{"compound": "Br2CsF", "space_group": "No. 123", "system": "+3% biaxial (001) strain at constant perpendicular cell length", "method": "r²SCAN", "calculated energy band gap [eV]": 2.19}